Computed values

Crystal, Space group, System, Theory, Remark, ¹⁴N principal hyperfine coupling constant (smallest in magnitude) [MHz], ¹⁴N A-tensor eigenvalue of intermediate magnitude [MHz], Largest-magnitude principal component of the nitrogen-14 hyperfine interaction [MHz], Core-polarization correction to the ¹⁴N Fermi-contact hyperfine coupling [MHz]
wurtzite AlN, -, "aluminum-site lithium (Li_Al), charge +1, spin 3/2, about C3v symmetry, nucleus: N with 4 Al at 1.88 to 1.90 Å, 2.93 Å from the atom with the most spin, mean of 6 alike", HSE06 hybrid DFT, -, -0.05, -0.06, 2.48, -0.78
monoclinic HfO2, "P21/c, #14", "nitrogen–scandium complex (N_O–Sc_Hf), charge -1, spin 1/2, on the O site with 4 Hf at a mean 2.20 Å, about C1 symmetry, nucleus: N with 3 Hf at 2.13 to 2.19 Å and 1 Sc at 2.53 Å, part of the defect and with the most spin", HSE06 hybrid DFT, this charge is never the stable one, -19.4, -19.9, 87.5, -36.1